compound, symmetry, case, functional, result
F11Ge2Tl3, P-1, -, r2SCAN, net magnetic moment μ 0.0 μB/atom
Be2NiRe2Si, Cmcm, NSP calculation, r2SCAN, theoretical density 12.31 g/cm³; cohesive energy (E_coh) 5.76 eV atom⁻¹; N(E_F) 0.286 per eV per atom
NaCu3S2, C2/m, -, HSE06, ΔH_f -0.5 eV atom⁻¹
Br6In2Ti, P-31m, start: r²SCAN, G0W0@r²SCAN, "min. E_g^dir (G0W0, r2SCAN start) 1.30 eV; ΔE_g (direct minus fundamental, G0W0 from r²SCAN) 0.00 eV"
FeIr2Pt2Zr, I4/mmm, -, r2SCAN, ΔH_f -0.7 eV atom⁻¹
H6P2SSe, P-1, -, r²SCAN+D4, ΔH_f 0.0 eV atom⁻¹
PrNi3O6, C2, -, r2SCAN, average volume per atom 12 A^3/atom
CeHgNa2O4, P2/c, NSP calculation, r2SCAN, theoretical bandgap energy 2.3 eV